{"formula": "threefold-coordinated N with a dangling bond (bonded to three Ga) near Si3N4/GaN interfaces on polar GaN faces", "case": "0.8 Å into the GaN from interface 2, the N face, (000-1), of GaN against Si3N4, total charge 0, reaction: N-H + H′2 → N-H′ + HH′", "xc": "DFT-HSE06", "remark": "one path at one site in one model; more than one step, with one saddle converged; not checked against measurements", "E_a (forward) [eV]": 1.91, "backward barrier [eV]": 1.91}